r2SCAN+D3(BJ) predicts that TaBa2RbO5 (Immm) (+1.6% biaxial strain in the (010) plane, other dimensions held) (remark: without LO-TO splitting) has a maximum zone-center phonon frequency (no LO-TO splitting) of 670 cm^-1.

PET-MAD-S 1.6 (machine-learned potential) predicts that VTiGe (P4/nmm) (+2.4% shear strain between [001] and [110]) has a strain energy Es of 1.933 meV atom⁻¹ and a shearing stress of 1.721 GPa.

DFT-PBEsol predicts that SnHgCuAgTe4 (I-4) (at 8 GPa) has a volume of 27.5 A^3/atom.

DFT-PBEsol predicts that MgCs2BrClI2 (Immm) has a bulk modulus K of 16 GPa.

DFT-PBEsol predicts that VCu2NaSe4 (P-42m) (remark: without LO-TO splitting) has a maximum zone-center phonon frequency (no LO-TO splitting) of 358 cm^-1.

DFT (r2SCAN) predicts that TiMoN (P31m) has a heat of formation of -1.02 eV per atom.

hybrid DFT (HSE06) gives AlBN2 (Pmc21) a calculated band gap of 5.51 eV.

optB86b-vdW gives NbTaSn2O7 (Cm) a calculated direct band gap of 1.923 eV.

DFT (r2SCAN) predicts that Zr2TiN (Immm) has an electron-phonon coupling strength λ of 0.356 and an electron mean free path (EMFP) at 300 K of 5.025 nm.

HSEsol gives Ba2SnGe (Amm2) (+1.5% biaxial strain in the (001) plane) a calculated band gap of 0.00 eV.

r2SCAN+D3(BJ) predicts that α-WCl6 (at 8 GPa) has a calculated direct band gap of 1.442 eV.

DFT-PBEsol predicts that ordered Sn0.25Ge0.75S0.5Se0.5 (R3m) (at 6 GPa) has a lowest zone-center optical phonon frequency (negative if imaginary) of 53.62 cm^-1.

DFT-PBEsol predicts that RhNaCs2I4Br2 (C2/m) has a heat of formation of -1.23 eV per atom.

hybrid DFT (HSE06) predicts that InPd5 (P-62m) has a heat of formation of -0.45 eV per atom.

DFT-PBEsol gives FrCsAt2 (P4/mmm) a static dielectric constant ε0 of 8.2.

DFT-PBEsol predicts that ordered Cd0.75Zn0.25Se0.25Te0.75 (Cm) has a transverse wave speed cT in a polycrystalline solid of 1.675 km s⁻¹ and a Debye temperature from elastic wave velocities of 178.3 K.